## rubidium silver selenide RbAg$_5$Se$_3$ in P4/nbm, r2SCAN structure
LAK results
remark: its Fermi surface is small, so slight doping could change this greatly
ballistic conductance per unit area across the (001) plane: 0.00385 ×10¹⁵ S/m²
ballistic conductance per unit area across the (100) plane: 0.00526 ×10¹⁵ S/m²
ballistic conductance per unit area across the (110) plane: 0.00512 ×10¹⁵ S/m²
ballistic conductance per unit area across the (101) plane: 0.00505 ×10¹⁵ S/m²
ballistic conductance per unit area across the (111) plane: 0.00501 ×10¹⁵ S/m²

## hcp Pb
RPBE results
remark: not checked against measurements; the lattice has imaginary phonons at 295 K in one or more functionals
ballistic conductance per unit area across the (0001) plane: 0.834 ×10¹⁵ S/m²
ballistic conductance per unit area across the (10$\bar{1}$0) plane: 0.789 ×10¹⁵ S/m²
ballistic conductance per unit area across the (11$\bar{2}$0) plane: 0.765 ×10¹⁵ S/m²
ballistic conductance per unit area across the (10$\bar{1}$1) plane: 0.832 ×10¹⁵ S/m²
average Sharvin conductance per unit area over all plane orientations: 0.823 ×10¹⁵ S/m²

## SrSn4 in Cmcm, r2SCAN structure, axes a < c < b
HSE06 hybrid DFT results
ballistic conductance per unit area across the (111) plane: 0.560 ×10¹⁵ S/m²

## fcc Ca in Fm-3m, r2SCAN structure
LAK results
ballistic conductance per unit area across the (001) plane: 0.550 ×10¹⁵ S/m²
ballistic conductance per unit area across the (110) plane: 0.525 ×10¹⁵ S/m²
ballistic conductance per unit area across the (111) plane: 0.520 ×10¹⁵ S/m²

## cesium rhodium arsenide CsRh$_2$As$_2$ in I4/mmm, r2SCAN structure
HSE06 hybrid DFT results
ballistic conductance per unit area across the (001) plane: 0.0968 ×10¹⁵ S/m²
ballistic conductance per unit area across the (100) plane: 0.325 ×10¹⁵ S/m²
ballistic conductance per unit area across the (110) plane: 0.309 ×10¹⁵ S/m²
ballistic conductance per unit area across the (101) plane: 0.315 ×10¹⁵ S/m²
ballistic conductance per unit area across the (111) plane: 0.305 ×10¹⁵ S/m²

## Sc$_2$Pd intermetallic in Fd$\bar{3}$m, r2SCAN structure
r2SCAN meta-GGA results
remark: it has a gap, or nearly one, in some functional, so may be no metal
ballistic conductance per unit area across the (001) plane: 0.118 ×10¹⁵ S/m²
ballistic conductance per unit area across the (110) plane: 0.117 ×10¹⁵ S/m²
ballistic conductance per unit area across the (111) plane: 0.119 ×10¹⁵ S/m²

## RbAu$_5$ intermetallic in P6/mmm, r2SCAN structure
DFT (PBEsol) results
ballistic conductance per unit area across the (0001) plane: 0.428 ×10¹⁵ S/m²
ballistic conductance per unit area across the (10$\bar{1}$0) plane: 0.342 ×10¹⁵ S/m²
ballistic conductance per unit area across the (11$\bar{2}$0) plane: 0.347 ×10¹⁵ S/m²
ballistic conductance per unit area across the (10$\bar{1}$1) plane: 0.426 ×10¹⁵ S/m²

## Mo2CoB2 in Immm, r2SCAN structure, axes a < b < c
DFT (PBEsol) results
ballistic conductance per unit area across the (001) plane: 0.578 ×10¹⁵ S/m²
ballistic conductance per unit area across the (100) plane: 0.710 ×10¹⁵ S/m²
ballistic conductance per unit area across the (010) plane: 0.787 ×10¹⁵ S/m²
ballistic conductance per unit area across the (110) plane: 0.731 ×10¹⁵ S/m²
ballistic conductance per unit area across the (101) plane: 0.693 ×10¹⁵ S/m²
ballistic conductance per unit area across the (011) plane: 0.739 ×10¹⁵ S/m²